Simulation summary

compound & case & method & remark & result \\
\hline
OH-terminated amorphous SiO$_{2}$ (4.1 OH nm⁻²) & reaction O-[C4H12NSi]* + MoOCl4 → O-MoCl4(O[C4H12NSi])* at a full inhibitor layer of bis(dimethylamino)dimethylsilane (bound by SiMe2(NMe2)2 + H* → SiC4H12N* + C2H7N; 2.1 per nm²), cell footprint 1.45 nm² & rev-vdW-DF2//r2SCAN+rVV10 & not checked against measurements; its electronic state is in doubt; one patch of a glass that a learned potential made; the adsorbed precursor is ionized, so this holds only at about one per cell; the slab has a lower form & transition-state energy relative to the adsorbed state 2.31 eV \\
silicon (001)-2x1 passivated with chlorine except at the sites involved & reaction SiCl4(g) → SiCl3* + Cl* (dissociative adsorption) at the two atoms of one dimer (bare Si and bare Si), calculated in a cell of 2.36 square nanometers & HSE06-D3(BJ)//r2SCAN+rVV10 with a ωB97M-V cluster correction & r2SCAN+rVV10 missed its lab check on barriers & barrier height ΔE‡ referenced to the adsorbed reactant state 0.71 eV; barrier height measured from the separated reactants 0.08 eV; reverse activation energy 2.27 eV; overall activation energy (maximum energy increase from any state to any later state) 0.71 eV \\